Simulation summary

PBEsol gives monoclinic CdTl2Pd6Pt3 (C2/m, monoclinic) an energy of formation of -0.17 eV/atom.